formula; space group; method; rigidity modulus [GPa]; Young's modulus [GPa]; Poisson ratio (ν); density [g/cc]; modulus of hydrostatic compression [GPa]; universal elastic anisotropy index; experiment
KAlSi3O8; P-1; r²SCAN; 30.8; 79.7; 0.29; 2.54; 59.3; 2.5; "shear modulus 28.1 GPa (microcline, 298 K, isotropic aggregate), density 2.5 g/cm³ (microcline), bulk modulus 55.4 GPa (microcline, 298 K, adiabatic, Voigt-Reuss-Hill average); KAlSi3O8 (orthoclase, C2/m): Young's modulus 63 GPa, Poisson's ratio 0.31 (298 K)"
Pd5AlSe; P4/mmm; r²SCAN; 44.8; 122; 0.36; 9.61; 149; 0.68; -